Computed values

bond scission in a free As(NCO)<sub>3</sub> molecule to form As(NCO)<sub>2</sub> and NCO by B2GP-PLYP-D3(BJ)//ωB97X-D3(BJ) (remark: not checked against measurements) -> bond dissociation energy at 0 K 3.38 eV
bond scission in a free WOCl<sub>4</sub>(OH<sub>2</sub>) molecule to form WOCl<sub>4</sub> and H<sub>2</sub>O by PBE0-D3(BJ)//ωB97X-D3(BJ) (remark: not checked against measurements) -> bond dissociation energy at 0 K 0.57 eV